Simulation summary

| Formula | Symmetry | Case | Method | Remark | Result |
|---|---|---|---|---|---|
| ZrSSe/SnS2 heterobilayer (ZrSSe on top, ordered S-Zr-Se from the bottom) under interlayer sliding from AbC AbC to AbC BcA stacking | - | stacking listed bottom to top, anions in uppercase, layers strained to a common in-plane lattice constant | r2SCAN+rVV10 | not checked against measurements | lattice constant 3.692 Å; biaxial strain of the SnS2 layer 1.02 %; biaxial strain of the ZrSSe (S-Zr-Se from the bottom) layer -1.09 %; magnitude of the electrostatic potential step across a lone ZrSSe layer on this lattice 0.051 V; change in the electrostatic potential step (vacuum above minus below) 15.4 mV; switchable 2D polarization (half the magnitude of the change in the vertical dipole per area) 0.068 pC/m |
| beta-Ga2O3 | C2/m | Se on O's site, on the O site with 3 Ga neighbours at a mean 1.91 Å, net spin 0 μB at charge +2 and 1 μB at charge +1 | DD-r2SCAN + one-dimensional multiphonon theory with HSE06 coupling | a lower electronic state was found; one charge is never the lowest (negative U); one vibration describes it poorly; from an extrapolated curve; other routes probably dominate; such values missed their lab check badly, and real capture can be far faster | direct multiphonon capture cross-section at 300 K (electron capture at charge +2) 1.4e-15 cm² |
| a-In–Ga–Zn–O with cation ratio In:Ga:Zn = 1:3:6 | - | H atom (neighbours Zn at 1.64 Å (which has 3 O), Zn at 1.70 Å (3 O); nearest O at 2.42 and 2.64 Å) at interstitial H (charge -1; as H on metal; nearest metals Zn at 1.6 Å, Zn at 1.7 Å, Zn at 2.9 Å, Zn at 3.1 Å and Zn at 3.2 Å) | HSE06 on r2SCAN geometries | such values missed their lab check, which had only other elements; a learned potential made the glass; usually not the lowest form at this charge; includes a lasting rearrangement of the glass; the sign means little, as η is near 1 | quadrupole coupling C_Q of ²H 0.047 MHz; field-gradient asymmetry η 0.96 |
| β-Si3N4(0001), bare and reconstructed | - | one impact of a neutral 15 eV Ar atom, θin = 0°, aimed 0.1 Å from the topmost atom, here N, along a line 0.10 Å from N in the top level and 1.47 Å from Si 0.6 Å below the top level, surface at 0 K, depth below the host's top atom, negative if above | r2SCAN molecular dynamics | one trajectory, not a mean | kinetic energy of the projectile (at 1.3 fs) 15.00 eV; kinetic energy of the projectile (at 8.9 fs) 14.79 eV; kinetic energy of the projectile (at 16.8 fs) 13.03 eV; kinetic energy of the projectile (at 25.9 fs) 6.12 eV; kinetic energy of the projectile (at 50.4 fs) 0.33 eV; kinetic energy of the projectile (at 92.4 fs) 1.22 eV |